Computed values

trigonal manganese(II) ferrocyanide (P-31m)
functional: r2SCAN meta-GGA
n(N 2p) per atom summed over filled states: 3.9
occupied N 2p band center relative to the valence band maximum: -4.39 eV

monoclinic BaSr₇Cu₃Co₅O₂₄ (Cm)
functional: r2SCAN+U
n(Ba 5p) per atom summed over filled states: 5.9
normalized first moment of the occupied Ba 5p projected density of states about EF: -9.93 eV
n(Cu 3d) per atom summed over filled states: 8.9
normalized first moment of the occupied Cu 3d projected density of states about EF: -3.44 eV
n(Co 3d) per atom summed over filled states: 6.8
normalized first moment of the occupied Co 3d projected density of states about EF: -4.81 eV

orthorhombic Ce₂(CN₂)NCl (Cmmm)
functional: r2SCAN meta-GGA
n(N 2p) per atom summed over filled states: 3.8
occupied N 2p band center relative to the valence band maximum: -4.91 eV
n(Cl 3p) per atom summed over filled states: 5.5
occupied Cl 3p band center relative to the valence band maximum: -5.52 eV

tetragonal MnRhIr₂ (I-4m2)
functional: r2SCAN meta-GGA
n(Mn 3d) per atom summed over filled states: 5.5
normalized first moment of the occupied Mn 3d projected density of states about EF: -3.01 eV
n(Rh 4d) per atom summed over filled states: 8.2
normalized first moment of the occupied Rh 4d projected density of states about EF: -3.16 eV
n(Ir 5d) per atom summed over filled states: 7.9
normalized first moment of the occupied Ir 5d projected density of states about EF: -3.54 eV

rhombohedral AuZnBi (R-3m)
functional: r2SCAN+rVV10
n(Bi 6p) per atom summed over filled states: 3.4
normalized first moment of the occupied Bi 6p projected density of states about EF: -2.79 eV

hexagonal Ba₄Au₉Al₁₃ (P-6m2)
functional: r2SCAN meta-GGA
n(Ba 5p) per atom summed over filled states: 5.9
normalized first moment of the occupied Ba 5p projected density of states about EF: -13.26 eV
n(Au 5d) per atom summed over filled states: 9.6
normalized first moment of the occupied Au 5d projected density of states about EF: -5.48 eV
n(Al 3p) per atom summed over filled states: 2.4
normalized first moment of the occupied Al 3p projected density of states about EF: -3.33 eV

orthorhombic C₉H₇FN₂O (P2₁2₁2₁)
functional: r2SCAN+rVV10
n(C 2p) per atom summed over filled states: 2.7
occupied C 2p band center relative to the valence band maximum: -5.41 eV
n(H 1s) per atom summed over filled states: 0.6
occupied H 1s band center relative to the valence band maximum: -7.18 eV
n(O 2p) per atom summed over filled states: 4.7
occupied O 2p band center relative to the valence band maximum: -5.45 eV

tetragonal Zr₂Zn₂In (P4/mbm)
functional: r2SCAN meta-GGA
n(Zr 4d) per atom summed over filled states: 3.5
normalized first moment of the occupied Zr 4d projected density of states about EF: -1.85 eV
n(Zn 3d) per atom summed over filled states: 9.9
normalized first moment of the occupied Zn 3d projected density of states about EF: -7.52 eV
n(In 5s) per atom summed over filled states: 1.2
normalized first moment of the occupied In 5s projected density of states about EF: -6.33 eV

monoclinic HfZr₃N (Cm)
functional: r2SCAN meta-GGA
n(Hf 5d) per atom summed over filled states: 2.8
normalized first moment of the occupied Hf 5d projected density of states about EF: -1.30 eV
n(Zr 4d) per atom summed over filled states: 2.9
normalized first moment of the occupied Zr 4d projected density of states about EF: -1.73 eV
n(N 2p) per atom summed over filled states: 4.1
normalized first moment of the occupied N 2p projected density of states about EF: -4.83 eV

monoclinic RbCdFe₂Br₈ (C2/m)
functional: r2SCAN+U+rVV10
n(Br 4p) per atom summed over filled states: 5.6
normalized first moment of the occupied Br 4p projected density of states about EF: -2.39 eV

Pd13Au3 (Amm2)
functional: r2SCAN meta-GGA
n(Pd 4d) per atom summed over filled states: 9.3
normalized first moment of the occupied Pd 4d projected density of states about EF: -2.37 eV
n(Au 5d) per atom summed over filled states: 9.7
normalized first moment of the occupied Au 5d projected density of states about EF: -4.05 eV

tetragonal CuMnIn₂Se₄ (I-42m)
functional: r2SCAN+rVV10
n(Cu 3d) per atom summed over filled states: 9.8
normalized first moment of the occupied Cu 3d projected density of states about EF: -2.89 eV
n(Mn 3d) per atom summed over filled states: 5.4
normalized first moment of the occupied Mn 3d projected density of states about EF: -4.19 eV
n(In 5s) per atom summed over filled states: 1.2
normalized first moment of the occupied In 5s projected density of states about EF: -6.48 eV